Mg₂SnSiAs₄ (I-4), p-type carriers
functional: HSE06 with spin–orbit coupling
Seebeck coefficient at 900 K (doping 1e+18 per cm³): 696 μV/K
Seebeck coefficient at 900 K (doping 1e+19 per cm³): 498 μV/K
Seebeck coefficient at 900 K (doping 1e+20 per cm³): 305 μV/K
Seebeck coefficient at 900 K (doping 1e+21 per cm³): 139 μV/K

rubidium fluorosulfite (P2₁/m)
functional: r²SCAN
rms displacement along one axis at 298 K (Rb): 0.160 Å
rms displacement along one axis at 298 K (S): 0.157 Å
rms displacement along one axis at 298 K (O): 0.188 Å
rms displacement along one axis at 298 K (F): 0.215 Å

Ba₂MgBi₂ (Cmc2₁), T = 300 K
functional: r2SCAN+rVV10
median free path (heat carriers): 25 nm
median speed (heat carriers): 1.3 km/s
median lifetime (heat carriers): 18 ps

CaIn₂ZrO₆ (R3)
functional: r²SCAN
electron Frohlich coupling: 1.48
electron polaron binding: 110 meV
electron polaron mass: 0.53 m_e
mean longitudinal polar phonon: 73 meV

α-potassium ditelluride
functional: r2SCAN+rVV10 and r2SCAN
remark: signs depend on the cell's orientation
piezoelectric stress coefficient (e11): -0.02 C/m²

La₃O₄Br (Cmcm), T = 300 K
functional: r²SCAN
frequency below which heat is carried (50%): 70 cm-1
frequency below which heat is carried (90%): 202 cm-1

Ba₄In₂Te₂Se₅ (P4/mbm), T = 300 K
functional: r2SCAN+rVV10
lattice thermal conductivity (a): 1.0 W/(m K)
lattice thermal conductivity (b): 1.0 W/(m K)
lattice thermal conductivity (c): 0.99 W/(m K)

SrFeF5 (P21/c)
functional: r2SCAN+U and HSE06
strongest infrared line: 473 cm-1
strongest infrared line's intensity: 210 km/mol
total infrared intensity: 2040 km/mol
highest polar longitudinal frequency: 607 cm-1

CuGeAsS (R3m)
functional: HSE06 with spin–orbit coupling
undoped Seebeck coefficient (300 K): -411 μV/K
undoped Seebeck coefficient (600 K): -229 μV/K
undoped Seebeck coefficient (900 K): -180 μV/K

Ba₆IrP₂Br₃ (C2/m), T = 300 K
functional: r2SCAN+rVV10
median free path (heat carriers): 19 nm
median speed (heat carriers): 1.4 km/s
median lifetime (heat carriers): 13 ps

Li₃Nb₄O₁₂ (P1)
functional: r2SCAN and HSE06
remark: signs depend on the cell's orientation
piezoelectric stress coefficient (e11): -1.10 C/m²
piezoelectric stress coefficient (e12): 0.50 C/m²
piezoelectric stress coefficient (e13): -0.28 C/m²
piezoelectric stress coefficient (e14): -0.86 C/m²
piezoelectric stress coefficient (e15): -2.57 C/m²
piezoelectric stress coefficient (e16): -2.20 C/m²

LiYSiO₄ (P2₁/c)
functional: r²SCAN
rms displacement along one axis at 0 K (Li): 0.083 Å
rms displacement along one axis at 0 K (Y): 0.035 Å
rms displacement along one axis at 0 K (Si): 0.041 Å
rms displacement along one axis at 0 K (O): 0.055 Å